DFT results

| formula | space group | case | functional | result |
|---|---|---|---|---|
| potassium cyanamide (K2CN2) | C2/m, No. 12 | temperature: 300, grain: 20 | Boltzmann equation in PBEsol | average phonon linewidth-to-frequency ratio at room temperature from the Boltzmann transport equation with PBEsol 8.40 % |
| LuCuO2 | R-3m, No. 166 | - | r2SCANh | total magnetic moment per atom 0.00 Bohr magnetons per atom |
| LaAuO2 | P63/mmc | - | r2SCAN | volumetric mass density 7.88 g cm⁻³; energy relative to competing phases 60 meV/atom; atomisation energy per atom 5.61 eV per atom |
| Ba2TiOF6 | Cc, No. 9 | element: O, hole: whole | r2SCAN, with a whole hole | energy of the first inflection in the oxygen K-edge XANES in the full core-hole (FCH) approximation 530.2 eV; position of the first O K-edge XANES peak (full core hole) 530.7 eV; absorption cross-section at the first O K-edge peak with a full core hole 1.130 Mb; O K-edge XAS energy at maximum intensity, E_max (FCH) 530.7 eV |